Computed values

## Cs4TiGeO6 (Cmc21), gap: G0W0
the Bethe-Salpeter equation (on r²SCAN's bands) results
BSE binding energy of the lowest singlet exciton: 1.876 eV
first bright exciton energy above S_1: 532 meV
splitting between the lowest singlet and the first non-dark singlet: 0.000 meV
total oscillator strength f_tot of the first bright exciton: 0.16 per nm³
oscillator strength of the first bright exciton along its strongest polarization direction: 0.5 per nm³
energy of the lowest singlet exciton relative to the lowest triplet: 251.2 meV

## LiO6SbSi2 (C2/c)
the Bethe-Salpeter equation (on r²SCAN's bands) results
BSE binding energy of the lowest singlet exciton: 1.263 eV
first bright exciton energy above S_1: 0.000 meV
splitting between the lowest singlet and the first non-dark singlet: 0.000 meV
total oscillator strength f_tot of the first bright exciton: 1.33 per nm³
oscillator strength of the first bright exciton along its strongest polarization direction: 4.0 per nm³
energy of the lowest singlet exciton relative to the lowest triplet: 1187.6 meV

## O3Rb2Ti (Cmce), gap: G0W0
the Bethe-Salpeter equation (on r²SCAN's bands) results
BSE binding energy of the lowest singlet exciton: 2.109 eV
splitting between the lowest singlet and the first non-dark singlet: 0.000 meV
energy of the lowest singlet exciton relative to the lowest triplet: 186.9 meV

## GaH7Sr2 (P42/m)
the Bethe-Salpeter equation (on r²SCAN's bands) results
BSE binding energy of the lowest singlet exciton: 0.349 eV
first bright exciton energy above S_1: 47 meV
splitting between the lowest singlet and the first non-dark singlet: 47 meV
total oscillator strength f_tot of the first bright exciton: 0.24 per nm³
oscillator strength of the first bright exciton along its strongest polarization direction: 0.7 per nm³
energy of the lowest singlet exciton relative to the lowest triplet: 157.6 meV

## Ba3Sc2WO9 (P-3m1), gap: G0W0
the Bethe-Salpeter equation (on r²SCAN's bands) results
BSE binding energy of the lowest singlet exciton: 0.604 eV
first bright exciton energy above S_1: 456 meV
splitting between the lowest singlet and the first non-dark singlet: 175 meV
total oscillator strength f_tot of the first bright exciton: 0.21 per nm³
oscillator strength of the first bright exciton along its strongest polarization direction: 0.6 per nm³
energy of the lowest singlet exciton relative to the lowest triplet: 291.6 meV

## Ge3KO9Ta (P-6c2), gap: G0W0
the Bethe-Salpeter equation (on r²SCAN's bands) results
BSE binding energy of the lowest singlet exciton: 1.339 eV
first bright exciton energy above S_1: 13 meV
splitting between the lowest singlet and the first non-dark singlet: 13 meV
total oscillator strength f_tot of the first bright exciton: 0.46 per nm³
oscillator strength of the first bright exciton along its strongest polarization direction: 1.4 per nm³
energy of the lowest singlet exciton relative to the lowest triplet: 294.1 meV

## Cl4NaZr (P2/m)
the Bethe-Salpeter equation (on r²SCAN's bands) results
BSE binding energy of the lowest singlet exciton: 1.741 eV
energy of the lowest singlet exciton relative to the lowest triplet: 463.0 meV

## MoO4Tl2 (C2), gap: HSE06
the Bethe-Salpeter equation (on r²SCAN's bands) results
BSE binding energy of the lowest singlet exciton: 0.644 eV
first bright exciton energy above S_1: 49 meV
splitting between the lowest singlet and the first non-dark singlet: 0.000 meV
total oscillator strength f_tot of the first bright exciton: 2.19 per nm³
oscillator strength of the first bright exciton along its strongest polarization direction: 6.6 per nm³
energy of the lowest singlet exciton relative to the lowest triplet: 247.9 meV

## BiBr3Sr3 (Pm-3m), gap: HSE06
the Bethe-Salpeter equation (on r²SCAN's bands) results
BSE binding energy of the lowest singlet exciton: 0.225 eV
first bright exciton energy above S_1: 9 meV
total oscillator strength f_tot of the first bright exciton: 0.69 per nm³
oscillator strength of the first bright exciton along its strongest polarization direction: 0.7 per nm³

## KGeBrCl2 (Pnma)
the Bethe-Salpeter equation (on r²SCAN's bands) results
BSE binding energy of the lowest singlet exciton: 1.037 eV
first bright exciton energy above S_1: 37 meV
splitting between the lowest singlet and the first non-dark singlet: 37 meV
total oscillator strength f_tot of the first bright exciton: 5.00 per nm³
oscillator strength of the first bright exciton along its strongest polarization direction: 15.0 per nm³
energy of the lowest singlet exciton relative to the lowest triplet: 642.1 meV

## AsLuO4 (I41/amd)
the Bethe-Salpeter equation (on r²SCAN's bands) results
BSE binding energy of the lowest singlet exciton: 0.715 eV
first bright exciton energy above S_1: 373 meV
total oscillator strength f_tot of the first bright exciton: 1.08 per nm³
oscillator strength of the first bright exciton along its strongest polarization direction: 1.6 per nm³
energy of the lowest singlet exciton relative to the lowest triplet: 359.8 meV

## NaLiS (P4/nmm)
the Bethe-Salpeter equation (on r²SCAN's bands) results
BSE binding energy of the lowest singlet exciton: 0.369 eV
first bright exciton energy above S_1: 0.000 meV
splitting between the lowest singlet and the first non-dark singlet: 0.000 meV
total oscillator strength f_tot of the first bright exciton: 3.89 per nm³
oscillator strength of the first bright exciton along its strongest polarization direction: 5.8 per nm³
energy of the lowest singlet exciton relative to the lowest triplet: 59.2 meV

## Cs2F6KRh (Fm-3m)
the Bethe-Salpeter equation (on r²SCAN's bands) results
BSE binding energy of the lowest singlet exciton: 4.504 eV
energy of the lowest singlet exciton relative to the lowest triplet: 598.5 meV

## Ba2ClKSe2 (P3m1)
the Bethe-Salpeter equation (on r²SCAN's bands) results
BSE binding energy of the lowest singlet exciton: 0.481 eV
first bright exciton energy above S_1: 3 meV
total oscillator strength f_tot of the first bright exciton: 0.27 per nm³
energy of the lowest singlet exciton relative to the lowest triplet: 53.7 meV

## Li2TiCl6 (P-31m), gap: G0W0
the Bethe-Salpeter equation (on r²SCAN's bands) results
BSE binding energy of the lowest singlet exciton: 1.206 eV
E(first bright exciton) − E(S_1): 288 meV
total oscillator strength f_tot of the first bright exciton: 0.35 per nm³
oscillator strength of the first bright exciton along its strongest polarization direction: 1.1 per nm³
energy of the lowest singlet exciton relative to the lowest triplet: 132.5 meV

## NNaO (C2/m)
the Bethe-Salpeter equation (on r²SCAN's bands) results
BSE binding energy of the lowest singlet exciton: 2.257 eV
first bright exciton energy above S_1: 748 meV
energy of the lowest singlet exciton relative to the lowest triplet: 1324.7 meV